Simulation summary

compound	system	functional	remark	result
platinum impurity at the CSL Σ5 (310)[001] symmetric tilt boundary in fcc rhodium	solute on the Rh site 0.6 Å away from the interface plane, boundary area of 0.91 nm² per solute atom	r2SCAN	this method missed its lab check	E_seg relative to a substitutional site in bulk Rh (negative if bound) -0.15 eV
interfacial Mn in the Rh(111)/N-TaN(0001) coincidence interface (N-terminated TaN, WC structure type)	area per solute 1.00 nm², supercell with 16:13 surface cells, rotation angle 13.9°, in-plane strains in TaN of 1.5% and 1.5%	PBEsol	not checked against measurements; an idealized interface, with no sites tried inside the TaN	ΔE_seg for the most stable segregation site, bulk Rh substitutional reference (negative = attractive) -0.53 eV
Sn segregant at the N-terminated Rh(111)/TiN(111) coincidence interface	substituting at the Rh site of greatest compression, areal density one solute per 1.00 nm², 16:13 cell matching, rotation angle 13.9°, TiN in-plane strains of -0.4% and -0.4%	r2SCAN	not checked against measurements; an idealized interface, with no sites tried inside the TiN	E_seg relative to a substitutional site in bulk Rh (negative if bound) 0.30 eV